[r2SCAN on HSE06 geometries] β-silicon nitride [P63/m], Sb substituting for N (Sb_N), charge +1, spin 1/2, on the N site with 3 Si at a mean 1.74 Å, about Cs symmetry, nucleus: Si with 3 N at 1.72 to 1.77 Å and 1 Sb at 2.41 Å, 2.41 Å from the atom with the most spin, mean of 2 alike (remark: this charge is never the stable one): atomic spin population (Voronoi partitioning) = 0.016 electrons
[PBE0-D3(BJ)//ωB97X-D3(BJ)] gas-phase dissociation AlCl2(hfac) → AlCl(hfac) + Cl, hfac: hexafluoroacetylacetonato (remark: not checked against measurements): bond dissociation energy at 0 K = 4.45 eV
[ωB97M-V/SMD//B3LYP-D4] Si-H bond oxidation by H2O2 in aqueous solution (Si cluster model Si(SiH3)2(OH)-H), 3 further explicit waters, etchant at 1 mol/L, multistep oxidation (remark: this method missed its lab check): E_elec(RC) rel. to isolated reactants = -37.3 kJ/mol, electronic energy of the first transition state (Si–O bond formation with 3 hydrogen transfers) with respect to the isolated reactants = 34.8 kJ/mol, electronic energy of the intermediate adduct with respect to the isolated reactants = -8.6 kJ/mol, E_elec(PC) rel. to isolated reactants = -481.4 kJ/mol
[DFT (r2SCAN)] O at the coincidence interface of Ir(111) with TiN(001), one solute atom per 1.02 nm², matched at 16:11 surface cells, rotated by 4.3°, TiN strained by 3.6% and 0.3% (remark: not checked against measurements; an idealized interface, with no sites tried inside the TiN): solute binding energy at the most stable site relative to a substitutional site in bulk Ir, negative if bound = -2.58 eV
[PBEsol + Landauer transport] the (11-24)[1-100] symmetric tilt grain boundary in hcp Re (remark: the same calculation in r2SCAN missed its lab check): AR = 1.08 fΩ m², average reflection probability R = 59.7 %, Landauer conductance divided by cross-sectional area = 0.5540 ×10¹⁵ S/m²
[HSE06 on r2SCAN+rVV10 geometries] polar orthorhombic (Pca21) HfO2 with Dy on 12.5% of the cation sites and compensating vacancies on 3.12% of the O sites, stress-free, one quasi-random Hf28Dy4O62 cell, uniform polarization reversal with oxygen crossing the cation planes, through Pbcm (remark: not checked against measurements): polarisation switching barrier = 203.4 meV per formula unit
[HSE06 on r2SCAN+rVV10 geometries] Ba-doped SrTiO3 perovskite (5 Ba replacing Sr per 8 f.u.), one quasi-random cell, stress-free, space group Cm (remark: not checked against measurements): calculated energy band gap = 3.69 eV
[hybrid DFT (HSE06)] Ti adatom on freestanding monolayer 2H-MoS2 under 4% biaxial tensile strain (remark: such sites, shapes and spins missed their lab check): net Bader charge of Ti in the +1 charge state = 1.39 e, net spin polarization N_↑ − N_↓ in the 0 charge state = 0.0 Bohr magnetons, nearest-neighbor Ti–S distance in charge state 0 = 2.13 Å, net Bader charge of Ti in the 0 charge state = 1.48 e
[harmonic transition-state theory on r2SCAN+rVV10//rev-vdW-DF2] the reaction CH2CH* → CH2* + CH* on Si-terminated C54-TiSi2(111) (remark: the same calculation in rev-vdW-DF2 missed its lab check on barriers): log10 of the forward rate constant in s⁻¹ at 200 °C = 1.3, log10 of the forward rate constant in s⁻¹ at 300 °C = 3.4, log10 of the forward rate constant in s⁻¹ at 400 °C = 4.9, log10 of the reverse rate constant in s⁻¹ at 300 °C, per site at unit coverages = 4.8
[LAK on r2SCAN geometries] low-density non-crystalline InGaZnO4 (mass density 5.24 g/cm³), Zn atom (bonded to 4 O; 2.97 Å from the defect) at interstitial H (charge -1; as a hydroxyl; nearest metals Zn at 2.5 Å, Ga at 2.5 Å, In at 2.6 Å, In at 2.7 Å and Zn at 3.0 Å) (remark: such values missed their lab check; a learned potential made the glass; metals trap two of the electrons, and in HSE06 such forms are almost never as stable as charge +1; includes a lasting rearrangement of the glass): C_Q(⁶⁷Zn) = 30.6 MHz
[LDA on r2SCAN+rVV10 geometries] isolated slab with 5 metal-atom layers built from bulk P21/c Hf0.5Zr0.5O2 in the (111) orientation, Hf and Zr in alternate planes, bare (remark: not checked against measurements): specific surface energy (mean of both faces) = 1.58 J/m^2, energy difference E − E_m (m: bulk monoclinic P21/c phase) = 482.6 meV per cation, magnitude of the vacuum-level offset between the two faces = 0.01 eV
[HSE06 + Boltzmann transport with a constant mean free path] hexagonal BaTl2 [P63/mmc], r2SCAN structure (remark: not checked against measurements): [ρ(B) − ρ(0)]/ρ(0) (orbital, B ⊥ J, mean of three axes, Bλ = 100 T nm) = 7.5 %, [ρ(B) − ρ(0)]/ρ(0) (orbital, B ⊥ J, mean of three axes, Bλ = 1000 T nm) = 150 %, orbital Δρ/ρ (B ∥ I, three-axis average, Bℓ = 100 T nm) = 2.4 %, orbital Δρ/ρ (B ∥ I, three-axis average, Bℓ = 1000 T nm) = 22 %